Calculated properties

monoclinic SrAsH in P2_1/m, ε_biax = -0.8% in the (010) plane by DFT-HSE06 (remark: without LO-TO splitting) => top zone-centre optical mode 2001 1/cm
hexagonal titanium zirconium tungsten nitride TiZrWN3 in P-6 by MACE-MPA-0 (machine-learned potential) (remark: without LO-TO splitting) => top zone-centre optical mode 525 1/cm